Q: What does hybrid DFT (HSE06) give for a neutral Hᵢ center in K₂NaIrCl₆ [I4/m, no. 87] (30-atom cell)?
A: The theoretical ε(lowest unoccupied) − ε(highest occupied) is 1.946 eV, the total spin moment per cell is 1 μB and the maximum local spin moment is 0.626 μB.

Task: estimate the DFT (PBEsol) result for Al substituting for Zn in Sr3CoZnO6 [R-3c] (1 in 4) (remark: doubtful).
Answer: spin polarization near the Fermi level -70.06 % and total spin moment per cell 3 μB

Task: estimate the DFT (r2SCAN) result for Sr₂In₂Al [C2/m, no. 12].
Answer: D(E) averaged from about 0.4 eV below to about 0.4 eV above EF 0.446 states/eV per atom

Task: estimate the DFT (r2SCAN) result for the (100) surface plane of CaLa₂Pd [Pnma, no. 62] (11.1 Å film).
Answer: surface energy 0.87 J/m^2

Q: What does hybrid DFT (HSE06) give for a neutral Ruᵢ center in BaRu₂Ge₂ [Fddd, no. 70] (30-atom cell, from the pure elements) (remark: doubtful: it includes the strain energy of another functional's geometry)?
A: The formation energy E_f is 2.63 eV.

Task: estimate the MACE-MPA-0 (machine-learned potential) result for Zr3GeSi [Cmmm].
Answer: Hill-averaged shear modulus GH 91.11 GPa, E_VRH 219.6 GPa, Poisson's ratio νH in the Hill approximation 0.205, longitudinal wave velocity of the polycrystalline aggregate 6.130 km s⁻¹, transverse sound velocity vt of the polycrystalline aggregate 3.734 km s⁻¹ and Debye temperature derived from elastic moduli 459.9 K

Task: estimate the hybrid DFT (HSE06) result for a neutral Va_O center in Ra₂YMoO₆ [Fm3̄m, no. 225] (30-atom cell, from the pure elements) (remark: doubtful: it includes the strain energy of another functional's geometry).
Answer: formation energy E_f 6.03 eV

Q: What does DFT (PBEsol) give for a neutral W-on-Ir antisite (next to 12 Ir) in WIr7 [Fm-3m] (32-atom cell)?
A: The D(E) averaged from about 0.4 eV below to about 0.4 eV above EF is 0.742 states/eV per atom.

Task: estimate the HSE12s result for the (110) surface plane of RuRhAlSi [F4̄3m, no. 216] (6.2 Å film).
Answer: work function φ 4.76 eV

Q: What does DFT (PBEsol) give for the (110) surface plane of MnNiN₂ [I4̄2d, no. 122] (6.0 Å film)?
A: The work function φ is 5.10 eV.

Task: estimate the optPBE-vdW result for the (100) surface plane of Ag₂HgGeSe₄ [I4̄2m, no. 121] (8.8 Å film).
Answer: IP 5.76 eV

Q: What does r²SCAN+D3(BJ) give for LiZnCl3 [Cmc21]?
A: The V/N is 21.3 Å³ per atom.